Relaxed structures from a DFT study of W on Ga's site in GaAs (F-43m)

They can include metastable forms and reference structures, such as a clean host or a free molecule. Learned potentials proposed many of the starting structures, and made any amorphous part.

A periodic cell (As108Ga107W, net moment 1 μB), relaxed in HSE06:
216
Lattice="0 0 -17.0037 17.0042 0 0 0 -17.0043 0" pbc="T T T"
Ga 14.16 -14.16 -16.987
Ga 2.844 -2.844 -16.987
W 0.002 -0.001 -17
As 1.418 -15.589 -15.594
As 7.085 -15.587 -15.587
As 12.749 -15.589 -15.582
As 4.25 -12.753 -15.585
As 9.918 -12.753 -15.587
As 15.589 -12.75 -15.582
As 1.416 -9.918 -15.587
As 7.084 -9.919 -15.587
As 12.753 -9.918 -15.587
As 4.251 -7.085 -15.587
As 9.919 -7.084 -15.587
As 15.587 -7.085 -15.587
As 1.415 -4.255 -15.582
As 7.085 -4.251 -15.587
As 12.753 -4.25 -15.585
As 4.255 -1.415 -15.582
As 9.918 -1.416 -15.587
As 15.589 -1.418 -15.594
Ga 0.001 -14.164 -14.158
Ga 5.668 -14.173 -14.169
Ga 11.335 -14.17 -14.169
Ga 2.831 -11.336 -14.168
Ga 8.502 -11.336 -14.17
Ga 14.17 -11.335 -14.169
Ga 0 -8.502 -14.169
Ga 5.668 -8.502 -14.17
Ga 11.336 -8.502 -14.17
Ga 2.835 -5.67 -14.168
Ga 8.502 -5.668 -14.17
Ga 14.173 -5.668 -14.169
Ga -0.001 -2.843 -14.156
Ga 5.67 -2.835 -14.168
Ga 11.336 -2.831 -14.168
Ga 2.844 0.002 -14.156
Ga 8.502 0 -14.169
Ga 14.164 -0.001 -14.158
As 9.918 -15.587 -12.752
As 7.084 -12.753 -12.754
As 12.752 -12.752 -12.753
As 4.251 -9.92 -12.754
As 9.918 -9.919 -12.753
As 15.587 -9.918 -12.752
As 1.417 -7.086 -12.752
As 7.085 -7.085 -12.753
As 12.753 -7.084 -12.754
As 4.251 -4.251 -12.753
As 9.919 -4.251 -12.754
As 7.086 -1.417 -12.752
As 4.257 -15.585 -12.742
As 15.585 -15.585 -12.747
As 1.418 -12.748 -12.744
As 15.585 -4.257 -12.742
As 1.419 -1.418 -12.747
As 12.748 -1.418 -12.744
Ga 11.333 -17.002 -11.331
Ga 2.835 -14.169 -11.33
Ga 8.502 -14.17 -11.336
Ga 14.169 -14.169 -11.334
Ga 5.669 -11.336 -11.336
Ga 11.336 -11.336 -11.336
Ga 17.002 -11.333 -11.331
Ga 2.835 -8.503 -11.336
Ga 8.502 -8.502 -11.336
Ga 14.17 -8.502 -11.336
Ga 0.002 -5.673 -11.33
Ga 5.669 -5.669 -11.336
Ga 11.336 -5.669 -11.336
Ga 2.835 -2.835 -11.334
Ga 8.503 -2.835 -11.336
Ga 14.169 -2.835 -11.33
Ga 0 0 -11.334
Ga 5.673 -0.002 -11.33
As 1.417 -15.587 -9.917
As 7.087 -15.587 -9.917
As 12.752 -15.586 -9.917
As 4.253 -12.751 -9.917
As 9.918 -12.752 -9.92
As 15.586 -12.752 -9.917
As 1.418 -9.918 -9.917
As 7.085 -9.919 -9.919
As 12.752 -9.918 -9.92
As 4.252 -7.086 -9.92
As 9.919 -7.085 -9.919
As 15.586 -7.087 -9.917
As 1.418 -4.252 -9.918
As 7.086 -4.252 -9.92
As 12.751 -4.253 -9.917
As 4.252 -1.418 -9.918
As 9.918 -1.418 -9.917
As 15.587 -1.417 -9.917
Ga 0 -14.169 -8.502
Ga 5.67 -14.169 -8.501
Ga 11.335 -14.169 -8.502
Ga 2.835 -11.335 -8.501
Ga 8.502 -11.336 -8.502
Ga 14.169 -11.335 -8.502
Ga 0 -8.503 -8.501
Ga 5.669 -8.502 -8.502
Ga 11.336 -8.502 -8.502
Ga 2.835 -5.67 -8.503
Ga 8.502 -5.669 -8.502
Ga 14.169 -5.67 -8.501
Ga 0 -2.835 -8.502
Ga 5.67 -2.835 -8.503
Ga 11.335 -2.835 -8.501
Ga 2.835 0 -8.502
Ga 8.503 0 -8.501
Ga 14.169 0 -8.502
As 4.252 -15.586 -7.087
As 9.917 -15.586 -7.086
As 15.587 -15.587 -7.087
As 1.418 -12.752 -7.086
As 7.086 -12.752 -7.084
As 12.751 -12.751 -7.087
As 4.252 -9.918 -7.084
As 9.919 -9.919 -7.085
As 15.586 -9.917 -7.086
As 1.418 -7.086 -7.087
As 7.085 -7.085 -7.085
As 12.752 -7.086 -7.084
As 4.253 -4.253 -7.087
As 9.918 -4.252 -7.084
As 15.586 -4.252 -7.087
As 1.417 -1.417 -7.087
As 7.086 -1.418 -7.087
As 12.752 -1.418 -7.086
Ga 5.672 -17.002 -5.672
Ga 2.836 -14.169 -5.669
Ga 8.503 -14.17 -5.668
Ga 14.169 -14.169 -5.673
Ga 0.001 -11.333 -5.672
Ga 5.669 -11.336 -5.667
Ga 11.336 -11.336 -5.667
Ga 2.835 -8.501 -5.667
Ga 8.502 -8.502 -5.668
Ga 14.17 -8.503 -5.668
Ga 5.669 -5.668 -5.667
Ga 11.336 -5.669 -5.667
Ga 17.002 -5.672 -5.672
Ga 2.835 -2.835 -5.674
Ga 8.501 -2.835 -5.667
Ga 14.169 -2.836 -5.67
Ga 0 0 -5.669
Ga 11.333 -0.001 -5.672
As 1.419 -15.585 -4.257
As 7.086 -15.587 -4.252
As 12.748 -15.585 -4.26
As 4.251 -12.752 -4.251
As 9.919 -12.753 -4.25
As 15.585 -12.748 -4.26
As 1.417 -9.918 -4.252
As 7.085 -9.918 -4.251
As 12.753 -9.92 -4.25
As 4.251 -7.084 -4.25
As 9.918 -7.085 -4.251
As 15.587 -7.086 -4.252
As 1.418 -4.255 -4.261
As 7.084 -4.251 -4.25
As 12.752 -4.251 -4.251
As 4.256 -1.419 -4.261
As 9.918 -1.417 -4.252
As 15.585 -1.419 -4.257
Ga 0 -14.163 -2.846
Ga 5.67 -14.17 -2.835
Ga 11.336 -14.173 -2.835
Ga 2.835 -11.334 -2.836
Ga 8.503 -11.336 -2.833
Ga 14.173 -11.336 -2.835
Ga 0 -8.502 -2.835
Ga 5.669 -8.502 -2.833
Ga 11.336 -8.503 -2.833
Ga 2.831 -5.668 -2.835
Ga 8.502 -5.669 -2.833
Ga 14.17 -5.67 -2.835
Ga 0.001 -2.841 -2.845
Ga 5.668 -2.831 -2.835
Ga 11.334 -2.835 -2.836
Ga 2.841 -0.001 -2.845
Ga 8.502 0 -2.835
Ga 14.163 0.001 -2.846
As 4.255 -15.59 -1.422
As 9.919 -15.587 -1.417
As 15.59 -15.59 -1.409
As 7.085 -12.753 -1.417
As 12.753 -12.753 -1.419
As 1.414 -12.749 -1.422
As 4.251 -9.918 -1.417
As 9.919 -9.919 -1.416
As 15.587 -9.919 -1.417
As 1.416 -7.085 -1.417
As 7.084 -7.085 -1.416
As 12.753 -7.085 -1.417
As 4.25 -4.25 -1.419
As 9.918 -4.251 -1.417
As 15.589 -4.255 -1.422
As 1.414 -1.414 -1.41
As 7.085 -1.416 -1.417
As 12.749 -1.414 -1.423
Ga 2.844 -14.161 -0.019
Ga 8.502 -14.17 0
Ga 0 -11.336 0
Ga 5.668 -11.337 -0.001
Ga 11.336 -11.336 0.001
Ga 2.834 -8.502 0
Ga 8.502 -8.502 0
Ga 14.17 -8.502 0
Ga 0 -5.669 0.001
Ga 5.668 -5.668 0.001
Ga 11.337 -5.668 -0.001
Ga 8.502 -2.834 0
Ga 14.16 -2.844 -0.019
Ga 5.669 0 0.001
Ga 11.336 0 0

A periodic cell (As108Ga107W, charge +1, net moment 2 μB), relaxed in HSE06:
216
Lattice="0 0 -17.0037 17.0042 0 0 0 -17.0043 0" pbc="T T T"
Ga 14.15 -14.15 -16.978
Ga 11.334 -11.334 -17
Ga 5.671 -5.671 -16.999
Ga 2.857 -2.857 -16.978
W 0.007 -0.006 -16.997
As 1.422 -15.58 -15.582
As 7.088 -15.587 -15.586
As 12.74 -15.585 -15.586
As 4.253 -12.751 -15.583
As 9.916 -12.751 -15.587
As 15.584 -12.74 -15.586
As 1.417 -9.916 -15.586
As 7.084 -9.919 -15.586
As 12.751 -9.917 -15.587
As 4.253 -7.087 -15.586
As 9.919 -7.084 -15.586
As 15.586 -7.088 -15.586
As 1.419 -4.263 -15.585
As 7.087 -4.253 -15.586
As 12.751 -4.253 -15.583
As 4.263 -1.419 -15.585
As 9.916 -1.417 -15.586
As 15.58 -1.422 -15.582
Ga 5.673 -14.172 -14.171
Ga 11.327 -14.163 -14.163
Ga 2.833 -11.331 -14.17
Ga 8.501 -11.335 -14.168
Ga 14.162 -11.327 -14.163
Ga 0 -8.502 -14.167
Ga 5.67 -8.503 -14.168
Ga 11.335 -8.502 -14.168
Ga 2.842 -5.677 -14.162
Ga 8.503 -5.67 -14.168
Ga 14.171 -5.673 -14.171
Ga 5.677 -2.842 -14.162
Ga 11.331 -2.833 -14.171
Ga 8.502 0 -14.167
Ga 14.147 -16.975 -14.148
Ga 16.975 -14.147 -14.148
Ga 0.026 -2.857 -14.147
Ga 2.857 -0.026 -14.147
As 4.254 -15.584 -12.75
As 9.917 -15.587 -12.751
As 1.421 -12.751 -12.751
As 7.084 -12.753 -12.753
As 12.751 -12.751 -12.751
As 4.251 -9.919 -12.753
As 9.918 -9.918 -12.752
As 15.587 -9.917 -12.751
As 1.417 -7.087 -12.751
As 7.086 -7.086 -12.752
As 12.753 -7.084 -12.753
As 4.253 -4.253 -12.751
As 9.919 -4.251 -12.753
As 15.583 -4.254 -12.75
As 7.087 -1.418 -12.751
As 12.751 -1.421 -12.751
As 15.586 -15.586 -12.739
As 1.419 -1.419 -12.74
Ga 11.334 -17 -11.333
Ga 2.833 -14.172 -11.331
Ga 8.501 -14.169 -11.334
Ga 14.163 -14.163 -11.327
Ga 5.669 -11.336 -11.335
Ga 11.334 -11.334 -11.333
Ga 17 -11.334 -11.333
Ga 2.836 -8.503 -11.334
Ga 8.502 -8.502 -11.334
Ga 14.169 -8.501 -11.334
Ga 0.004 -5.671 -11.333
Ga 5.671 -5.671 -11.333
Ga 11.336 -5.669 -11.335
Ga 2.842 -2.842 -11.327
Ga 8.503 -2.836 -11.334
Ga 14.172 -2.833 -11.331
Ga 0.001 -0.001 -11.325
Ga 5.671 -0.005 -11.333
As 1.417 -15.587 -9.916
As 7.085 -15.588 -9.919
As 12.751 -15.587 -9.917
As 4.251 -12.753 -9.92
As 9.918 -12.753 -9.918
As 15.586 -12.751 -9.917
As 1.418 -9.919 -9.92
As 7.085 -9.919 -9.919
As 12.752 -9.918 -9.918
As 4.252 -7.086 -9.918
As 9.919 -7.085 -9.919
As 15.587 -7.085 -9.919
As 1.417 -4.253 -9.917
As 7.086 -4.252 -9.918
As 12.753 -4.251 -9.92
As 4.253 -1.418 -9.917
As 9.919 -1.418 -9.92
As 15.586 -1.418 -9.916
Ga 0 -14.168 -8.502
Ga 5.67 -14.169 -8.503
Ga 11.334 -14.169 -8.501
Ga 2.836 -11.335 -8.502
Ga 8.502 -11.335 -8.502
Ga 14.169 -11.334 -8.501
Ga 0 -8.503 -8.501
Ga 5.669 -8.502 -8.502
Ga 11.335 -8.502 -8.502
Ga 2.836 -5.67 -8.501
Ga 8.502 -5.669 -8.502
Ga 14.169 -5.67 -8.503
Ga 0 -2.837 -8.502
Ga 5.67 -2.836 -8.501
Ga 11.335 -2.836 -8.502
Ga 2.837 0 -8.502
Ga 8.503 0 -8.501
Ga 14.168 0 -8.502
As 4.253 -15.587 -7.087
As 9.92 -15.587 -7.084
As 15.586 -15.586 -7.088
As 1.417 -12.751 -7.088
As 7.086 -12.753 -7.086
As 12.752 -12.753 -7.085
As 4.251 -9.918 -7.086
As 9.919 -9.919 -7.085
As 15.587 -9.92 -7.084
As 1.418 -7.084 -7.085
As 7.085 -7.085 -7.085
As 12.752 -7.086 -7.086
As 4.251 -4.251 -7.085
As 9.918 -4.252 -7.086
As 15.587 -4.253 -7.087
As 1.417 -1.417 -7.088
As 7.084 -1.418 -7.085
As 12.751 -1.417 -7.088
Ga 5.671 -17 -5.67
Ga 2.841 -14.162 -5.677
Ga 8.503 -14.169 -5.67
Ga 14.171 -14.171 -5.672
Ga 0.004 -11.334 -5.67
Ga 5.671 -11.334 -5.67
Ga 11.335 -11.336 -5.669
Ga 2.836 -8.502 -5.669
Ga 8.502 -8.502 -5.669
Ga 14.169 -8.503 -5.67
Ga 5.669 -5.669 -5.668
Ga 11.334 -5.671 -5.67
Ga 17 -5.671 -5.67
Ga 2.833 -2.833 -5.673
Ga 8.501 -2.836 -5.669
Ga 14.162 -2.841 -5.677
Ga 0 0 -5.679
Ga 11.334 -0.004 -5.67
As 1.418 -15.585 -4.265
As 7.087 -15.587 -4.253
As 12.752 -15.583 -4.252
As 4.253 -12.751 -4.253
As 9.919 -12.753 -4.252
As 15.583 -12.752 -4.252
As 1.417 -9.917 -4.253
As 7.086 -9.918 -4.252
As 12.752 -9.919 -4.252
As 4.251 -7.084 -4.251
As 9.918 -7.086 -4.252
As 15.586 -7.087 -4.253
As 1.421 -4.253 -4.253
As 7.084 -4.251 -4.251
As 12.751 -4.253 -4.253
As 4.253 -1.421 -4.253
As 9.916 -1.417 -4.253
As 15.584 -1.418 -4.265
Ga 2.856 -16.975 -2.857
Ga 0.026 -14.15 -2.855
Ga 16.975 -2.856 -2.857
Ga 14.15 -0.026 -2.855
Ga 5.677 -14.163 -2.841
Ga 11.332 -14.171 -2.833
Ga 2.841 -11.327 -2.842
Ga 8.503 -11.334 -2.835
Ga 14.171 -11.332 -2.833
Ga 0 -8.502 -2.836
Ga 5.67 -8.501 -2.835
Ga 11.334 -8.503 -2.835
Ga 2.833 -5.673 -2.833
Ga 8.501 -5.67 -2.835
Ga 14.163 -5.677 -2.841
Ga 5.673 -2.833 -2.833
Ga 11.327 -2.841 -2.842
Ga 8.502 0 -2.836
As 4.264 -15.586 -1.419
As 9.916 -15.586 -1.418
As 15.59 -15.591 -1.414
As 7.087 -12.751 -1.418
As 12.752 -12.752 -1.421
As 1.418 -12.74 -1.42
As 4.253 -9.917 -1.418
As 9.92 -9.92 -1.417
As 15.586 -9.916 -1.418
As 1.417 -7.088 -1.418
As 7.085 -7.085 -1.417
As 12.751 -7.087 -1.418
As 4.254 -4.254 -1.421
As 9.917 -4.253 -1.418
As 15.586 -4.264 -1.419
As 1.421 -1.422 -1.424
As 7.088 -1.418 -1.418
As 12.74 -1.418 -1.42
Ga 8.502 -14.168 0
Ga 2.856 -14.147 -0.029
Ga 0 -11.325 0
Ga 5.671 -11.334 -0.004
Ga 2.837 -8.502 0
Ga 8.503 -8.503 0
Ga 14.168 -8.502 0
Ga 0.001 -5.679 0.001
Ga 11.334 -5.671 -0.004
Ga 14.147 -2.856 -0.029
Ga 8.502 -2.837 0
Ga 5.679 -0.001 0.001
Ga 11.325 0 0

A periodic cell (As108Ga107W, net moment 1 μB), relaxed in HSE06:
216
Lattice="0 0 -17.0037 17.0042 0 0 0 -17.0043 0" pbc="T T T"
Ga 14.16 -14.161 -16.987
Ga 2.844 -2.844 -16.987
W 0.001 -0.001 -17
As 1.418 -15.59 -15.594
As 7.085 -15.588 -15.587
As 12.75 -15.589 -15.583
As 4.25 -12.754 -15.585
As 9.919 -12.753 -15.587
As 15.589 -12.75 -15.583
As 1.416 -9.919 -15.587
As 7.084 -9.92 -15.587
As 12.753 -9.919 -15.587
As 4.251 -7.086 -15.587
As 9.92 -7.084 -15.587
As 15.588 -7.085 -15.587
As 1.415 -4.255 -15.582
As 7.086 -4.251 -15.587
As 12.754 -4.25 -15.585
As 4.255 -1.415 -15.582
As 9.919 -1.416 -15.587
As 15.59 -1.418 -15.594
Ga 0.001 -14.164 -14.158
Ga 5.668 -14.173 -14.169
Ga 11.335 -14.17 -14.169
Ga 2.832 -11.336 -14.169
Ga 8.502 -11.336 -14.17
Ga 14.17 -11.335 -14.169
Ga 0 -8.503 -14.169
Ga 5.668 -8.502 -14.17
Ga 11.336 -8.502 -14.17
Ga 2.835 -5.67 -14.168
Ga 8.502 -5.669 -14.17
Ga 14.173 -5.668 -14.169
Ga -0.001 -2.844 -14.156
Ga 5.67 -2.835 -14.168
Ga 11.336 -2.832 -14.169
Ga 2.844 0.001 -14.156
Ga 8.503 0 -14.169
Ga 14.164 -0.001 -14.159
As 9.918 -15.587 -12.752
As 7.084 -12.753 -12.754
As 12.753 -12.753 -12.753
As 4.251 -9.92 -12.754
As 9.919 -9.919 -12.754
As 15.587 -9.918 -12.752
As 1.417 -7.086 -12.752
As 7.085 -7.085 -12.754
As 12.753 -7.084 -12.754
As 4.251 -4.252 -12.753
As 9.92 -4.251 -12.754
As 7.086 -1.417 -12.752
As 4.257 -15.585 -12.742
As 15.585 -15.585 -12.747
As 1.418 -12.748 -12.744
As 15.585 -4.257 -12.742
As 1.419 -1.419 -12.747
As 12.748 -1.418 -12.744
Ga 2.835 -14.169 -11.33
Ga 8.502 -14.17 -11.336
Ga 14.169 -14.169 -11.334
Ga 5.669 -11.336 -11.336
Ga 11.336 -11.336 -11.336
Ga 17.003 -11.333 -11.331
Ga 2.835 -8.503 -11.336
Ga 8.502 -8.502 -11.336
Ga 14.17 -8.502 -11.336
Ga 0.002 -5.673 -11.33
Ga 5.669 -5.669 -11.336
Ga 11.336 -5.669 -11.336
Ga 2.835 -2.836 -11.334
Ga 8.503 -2.835 -11.336
Ga 14.169 -2.835 -11.33
Ga 0 0 -11.334
Ga 5.673 -0.002 -11.33
Ga 11.333 0.002 -11.331
As 1.417 -15.587 -9.917
As 7.087 -15.587 -9.917
As 12.752 -15.586 -9.918
As 4.253 -12.751 -9.917
As 9.918 -12.752 -9.92
As 15.586 -12.752 -9.918
As 1.418 -9.918 -9.918
As 7.085 -9.919 -9.919
As 12.752 -9.918 -9.92
As 4.252 -7.086 -9.92
As 9.919 -7.085 -9.919
As 15.587 -7.087 -9.917
As 1.418 -4.252 -9.918
As 7.086 -4.252 -9.92
As 12.751 -4.253 -9.917
As 4.252 -1.418 -9.918
As 9.918 -1.418 -9.918
As 15.587 -1.417 -9.917
Ga 0 -14.169 -8.502
Ga 5.67 -14.17 -8.502
Ga 11.335 -14.17 -8.502
Ga 2.835 -11.335 -8.501
Ga 8.502 -11.336 -8.502
Ga 14.17 -11.335 -8.502
Ga 0 -8.503 -8.501
Ga 5.669 -8.502 -8.502
Ga 11.336 -8.502 -8.502
Ga 2.835 -5.67 -8.503
Ga 8.502 -5.669 -8.502
Ga 14.17 -5.67 -8.502
Ga 0 -2.835 -8.502
Ga 5.67 -2.835 -8.503
Ga 11.335 -2.835 -8.501
Ga 2.835 0 -8.502
Ga 8.503 0 -8.501
Ga 14.169 0 -8.502
As 4.252 -15.586 -7.087
As 9.917 -15.586 -7.086
As 15.587 -15.587 -7.087
As 1.418 -12.752 -7.087
As 7.086 -12.752 -7.084
As 12.751 -12.751 -7.087
As 4.252 -9.918 -7.084
As 9.919 -9.919 -7.085
As 15.586 -9.917 -7.087
As 1.418 -7.086 -7.087
As 7.085 -7.085 -7.085
As 12.752 -7.086 -7.085
As 4.253 -4.253 -7.088
As 9.918 -4.252 -7.084
As 15.586 -4.252 -7.087
As 1.417 -1.417 -7.087
As 7.086 -1.418 -7.087
As 12.752 -1.418 -7.087
Ga 2.836 -14.169 -5.67
Ga 8.503 -14.17 -5.668
Ga 14.169 -14.169 -5.673
Ga 0.001 -11.333 -5.672
Ga 5.669 -11.336 -5.667
Ga 11.336 -11.336 -5.667
Ga 2.835 -8.502 -5.667
Ga 8.502 -8.502 -5.668
Ga 14.17 -8.503 -5.668
Ga -0.002 -5.672 -5.673
Ga 5.669 -5.669 -5.668
Ga 11.336 -5.669 -5.667
Ga 2.836 -2.836 -5.675
Ga 8.502 -2.835 -5.667
Ga 14.169 -2.836 -5.67
Ga 0 0 -5.669
Ga 5.672 0.002 -5.673
Ga 11.333 -0.002 -5.672
As 1.419 -15.585 -4.257
As 7.086 -15.587 -4.252
As 12.748 -15.585 -4.26
As 4.251 -12.753 -4.251
As 9.919 -12.753 -4.25
As 15.585 -12.748 -4.26
As 1.417 -9.918 -4.252
As 7.085 -9.919 -4.251
As 12.753 -9.92 -4.25
As 4.251 -7.084 -4.25
As 9.918 -7.085 -4.251
As 15.587 -7.086 -4.253
As 1.419 -4.255 -4.261
As 7.084 -4.251 -4.25
As 12.752 -4.251 -4.251
As 4.256 -1.419 -4.261
As 9.918 -1.417 -4.252
As 15.585 -1.419 -4.257
Ga -0.001 -14.163 -2.846
Ga 5.67 -14.17 -2.835
Ga 11.336 -14.173 -2.835
Ga 2.835 -11.334 -2.836
Ga 8.503 -11.336 -2.833
Ga 14.173 -11.336 -2.835
Ga 0 -8.502 -2.835
Ga 5.669 -8.502 -2.834
Ga 11.336 -8.503 -2.833
Ga 2.831 -5.668 -2.835
Ga 8.502 -5.669 -2.834
Ga 14.17 -5.67 -2.835
Ga 0.001 -2.841 -2.846
Ga 5.668 -2.831 -2.835
Ga 11.334 -2.835 -2.836
Ga 2.841 -0.001 -2.845
Ga 8.502 0 -2.835
Ga 14.163 0.001 -2.846
As 4.255 -15.59 -1.422
As 9.919 -15.588 -1.417
As 15.59 -15.59 -1.409
As 7.086 -12.753 -1.417
As 12.753 -12.753 -1.419
As 1.414 -12.749 -1.423
As 4.251 -9.919 -1.418
As 9.919 -9.919 -1.417
As 15.587 -9.919 -1.417
As 1.416 -7.085 -1.417
As 7.085 -7.085 -1.416
As 12.753 -7.086 -1.418
As 4.25 -4.25 -1.419
As 9.918 -4.251 -1.418
As 15.59 -4.255 -1.422
As 1.414 -1.414 -1.41
As 7.085 -1.417 -1.417
As 12.749 -1.414 -1.423
Ga 2.844 -14.161 -0.019
Ga 8.502 -14.17 0
Ga 0 -11.336 0
Ga 5.668 -11.337 -0.001
Ga 11.336 -11.336 0.001
Ga 2.834 -8.502 0
Ga 8.502 -8.502 0
Ga 14.17 -8.502 0
Ga 0 -5.669 0
Ga 5.668 -5.668 0.001
Ga 11.337 -5.668 -0.001
Ga 8.502 -2.834 0
Ga 14.161 -2.844 -0.019
Ga 5.669 0 0
Ga 11.336 0 0
